r²SCAN predicts that TiAu2Zn2 (Cmcm) has a density of states within about 0.2 eV of the Fermi energy of 0.389 states/eV per atom.
r²SCAN gives a (101) film of CoAu5 (about 11 Å thick ({331} on the underlying cubic axes), with Zn for the outermost Au) a density of states within about 0.2 eV of the Fermi energy of 0.371 states/eV per atom, a DOS spin polarization near EF of -22.58 % and a maximum spin magnetic moment on a single atom of 2.163 μ_B.
r2SCAN+rVV10 gives the (001) surface of Hf2Ni3Cu4 (C2/m) (6.0 Å film) a density of states within about 0.2 eV of the Fermi energy of 0.772 states/eV per atom.
LDA predicts that the (10-11) surface plane of TiNi6Ge6 (P6/mmm) (film 3.8 angstroms in thickness) has a density of states within about 0.2 eV of the Fermi energy of 0.961 states/eV per atom and a maximum spin magnetic moment on a single atom of 0.000 μ_B.
LDA gives the (101) surface of Cu2PSe4 (I-42m) (4.8 Å film) a density of states within about 0.2 eV of the Fermi energy of 0.694 states/eV per atom.
PBEsol predicts that a (110) film of SrLa4Ag5 (about 8 Å thick, with Au for the outermost Ag) has a density of states within about 0.2 eV of the Fermi energy of 0.989 states/eV per atom.
BLYP predicts that the (001) surface plane of WCr (P4/nmm) (film 6.0 angstroms in thickness) has a density of states within about 0.2 eV of the Fermi energy of 1.369 states/eV per atom.
PBEsol gives a (100)-oriented film of CaMgBi (around 9 Å in thickness, indices relative to the ordered structure's axes) a density of states within about 0.2 eV of the Fermi energy of 0.366 states/eV per atom.
vdW-DF3-opt1 predicts that the (11-20) surface plane of Ti2InN (R3m) (film 9.1 angstroms in thickness) has a density of states within about 0.2 eV of the Fermi energy of 0.638 states/eV per atom.
r²SCAN gives the (110) surface plane of TaNb10 (C2/m) (film 9.6 angstroms in thickness) a density of states within about 0.2 eV of the Fermi energy of 1.010 states/eV per atom.
r2SCAN+rVV10+SOC predicts that the (10-11) surface plane of Pt2AuSn4 (R-3m) (film 11.3 angstroms in thickness) has a density of states within about 0.2 eV of the Fermi energy of 0.311 states/eV per atom.
HSE06 predicts that the (100) surface of YTi2Ga2 (I4/mmm) (4.0 Å film) has a density of states within about 0.2 eV of the Fermi energy of 0.522 states/eV per atom, a DOS spin polarization near EF of 32.13 % and a maximum spin magnetic moment on a single atom of 1.194 μ_B.